DFT results

We ran harmonic transition-state theory on optB88-vdW//rev-vdW-DF2 on the reaction CO* → C* + O* on Si/Ti-terminated C54-TiSi2(131) (axes a < b < c) (remark: the same calculation in rev-vdW-DF2 missed its lab check on barriers) and found that its log10 of the forward rate constant in s⁻¹ (200 °C) is 3.8, its log10 of the forward rate constant in s⁻¹ (300 °C) is 5.4, its log10 of the forward rate constant in s⁻¹ (400 °C) is 6.5 and its log10 of the reaction probability per collision from the gas (300 °C) is 0.0.
We ran harmonic transition-state theory on rev-vdW-DF2 on the reaction CH3OH* → CH3O* + H* on Ru(10-15) precovered with 5.9 C2H5 per nm² (1.35 nm² cell) (remark: this method missed its lab check on clean surfaces' barriers; the layer has a lower arrangement that the search missed; the search may have missed a lower arrangement of the layer) and found that its log10 of the forward rate constant in s⁻¹ (200 °C) is 7.9, its log10 of the forward rate constant in s⁻¹ (300 °C) is 8.8 and its log10 of the forward rate constant in s⁻¹ (400 °C) is 9.4.
When the reaction Mo(PhEt)* + O* → Mo* + cyclo[C(CH2CH3)(O)CHCHCHCHCH]* on Mo(110) (PhEt: ethylbenzene) is calculated with harmonic transition-state theory on r2SCAN+rVV10//rev-vdW-DF2 (remark: the same calculation in rev-vdW-DF2 missed its lab check on barriers; an adsorbate's ring lies on the surface, and has nearly left its metal; the saddle is only one stage's, and another may be higher; the barrier may be far too high, as the path may not begin at the reactant's lowest pose; DFT didn't follow the whole path), the log10 of the forward rate constant in s⁻¹ (200 °C, per site at unit coverages) is -20.2, the log10 of the forward rate constant in s⁻¹ (300 °C, per site at unit coverages) is -14.5 and the log10 of the forward rate constant in s⁻¹ (400 °C, per site at unit coverages) is -10.5.
When *Ni(CH2CHCH2)2 → *Ni(CH2CHCH2)(CH2CHCH) + *H on NiAl(100) (Al-terminated) is calculated with harmonic transition-state theory on optB88-vdW//rev-vdW-DF2 (remark: the same calculation in rev-vdW-DF2 missed its lab check on barriers), the log10 of the forward rate constant in s⁻¹ (200 °C) is 6.5, the log10 of the forward rate constant in s⁻¹ (300 °C) is 7.7, the log10 of the forward rate constant in s⁻¹ (400 °C) is 8.6, the log10 of the backward rate constant in s⁻¹ (300 °C, per site at unit coverages) is -0.7 and the log10 of the reaction probability per collision from the gas (300 °C) is 0.0.
We ran harmonic transition-state theory on optB88-vdW//rev-vdW-DF2 on IrCl(CO)3(ads) → IrCl(CO)2(ads) + CO(ads) on Al-covered Ir(111), initial Al coverage 11.6 atoms nm⁻² (A = 1.03 nm²) (remark: the same calculation in rev-vdW-DF2 missed its lab check on clean surfaces' barriers; the surface itself rearranges; an adsorbed state may be short-lived; it may split as it lands; the search may have missed a lower arrangement of the layer; the path may rise further; only an estimate, as no saddle converged; may be too fast, as any rise to the separated fragments isn't counted; further bonds break past the saddle) and found that its log10 of the forward rate constant in s⁻¹ (200 °C) is -9.6, its log10 of the forward rate constant in s⁻¹ (300 °C) is -5.7 and its log10 of the forward rate constant in s⁻¹ (400 °C) is -3.0.
When the reaction CH3F* → CH3* + F* on Rh(100) is calculated with harmonic transition-state theory on rev-vdW-DF2 (remark: this method missed its lab check on barriers; a lower path, on which other bonds change too, may exist), the log10 of the forward rate constant in s⁻¹ (200 °C) is -0.6, the log10 of the forward rate constant in s⁻¹ (300 °C) is 1.8, the log10 of the forward rate constant in s⁻¹ (400 °C) is 3.5, the log10 of the backward rate constant in s⁻¹ (300 °C, per site at unit coverages) is -4.1 and the log10 of the reaction probability per collision from the gas (300 °C) is -10.5.
When the reaction AlH2Cl* → AlHCl* + H* on Al-terminated D023-ZrAl3(110) is calculated with harmonic transition-state theory on r2SCAN+rVV10//rev-vdW-DF2 (remark: the same calculation in rev-vdW-DF2 missed its lab check on barriers), the log10 of the forward rate constant in s⁻¹ (200 °C) is 9.4, the log10 of the forward rate constant in s⁻¹ (300 °C) is 10.1, the log10 of the forward rate constant in s⁻¹ (400 °C) is 10.7, the log10 of the backward rate constant in s⁻¹ (300 °C, per site at unit coverages) is 11.6 and the log10 of the reaction probability per collision from the gas (300 °C) is 0.0.
When adsorbed CH3C(C)CH → adsorbed CH2C(C)CH + adsorbed H on θ-CuAl2(101) with Al/Cu termination is calculated with harmonic transition-state theory on optB88-vdW//rev-vdW-DF2 (remark: the same calculation in rev-vdW-DF2 missed its lab check on barriers), the log10 of the forward rate constant in s⁻¹ (200 °C) is -1.3, the log10 of the forward rate constant in s⁻¹ (300 °C) is 1.1, the log10 of the forward rate constant in s⁻¹ (400 °C) is 2.8 and the log10 of the backward rate constant in s⁻¹ (300 °C, per site at unit coverages) is 5.0.
We ran harmonic transition-state theory on rev-vdW-DF2 on Al(CH3CH(CH2)CH3)(ads) + H(ads) → Al(ads) + CH3CH(CH3)CH3(ads) on Ni2Al3(10-11) (Al termination) (remark: this method missed its lab check on barriers) and found that its log10 of the forward rate constant in s⁻¹ (200 °C, per site at unit coverages) is -6.3, its log10 of the forward rate constant in s⁻¹ (300 °C, per site at unit coverages) is -2.9, its log10 of the forward rate constant in s⁻¹ (400 °C, per site at unit coverages) is -0.5 and its log10 of the backward rate constant in s⁻¹ (300 °C, per site at unit coverages) is -1.7.
When *SiFI → *SiF + *I on the Co/Si-terminated CoSi2(110) facet is calculated with harmonic transition-state theory on r2SCAN+rVV10//rev-vdW-DF2 (remark: the same calculation in rev-vdW-DF2 missed its lab check on barriers), the log10 of the forward rate constant in s⁻¹ (200 °C) is 9.7, the log10 of the forward rate constant in s⁻¹ (300 °C) is 10.2, the log10 of the forward rate constant in s⁻¹ (400 °C) is 10.6 and the log10 of the backward rate constant in s⁻¹ (300 °C, per site at unit coverages) is 2.5.
We ran harmonic transition-state theory on r2SCAN+rVV10//rev-vdW-DF2 on the reaction SiBr3CH3* → SiBr2CH3* + Br* on Mo/Si-terminated tetragonal MoSi2(110) (remark: the same calculation in rev-vdW-DF2 missed its lab check on barriers; further bonds break past the saddle) and found that its log10 of the forward rate constant in s⁻¹ (200 °C) is 9.0, its log10 of the forward rate constant in s⁻¹ (300 °C) is 9.7, its log10 of the forward rate constant in s⁻¹ (400 °C) is 10.1, its log10 of the backward rate constant in s⁻¹ (300 °C, per site at unit coverages) is 5.0 and its log10 of the reaction probability per collision from the gas (300 °C) is 0.0.